First-principles data

Calculations on rhodium at the Σ19 (116)[1-10] symmetric tilt boundary of body-centered cubic Mo (1 solute atom per 0.61 nm²) with DFT-r2SCAN (remark: not checked against measurements) yield a FS segregation energy with the solute in its most stable site on either fracture surface, substitutional site in bulk Mo as zero (negative = bound) of -1.79 eV.
With DFT-r2SCAN, we obtain for Mg at the Mo(110)/TiN(001) coincidence interface (solute coverage 1 atom per 0.84 nm², 12:10 coincidence cell, 26.2° rotation, TiN strained -1.9% and -4.1%) (remark: not checked against measurements; an idealized interface, with no sites tried inside the TiN; the fracture surfaces are metastable) a ΔE_seg (free surface) for a solute moving from a bulk Mo substitutional site onto the Mo fracture surface, negative if bound of -2.01 eV.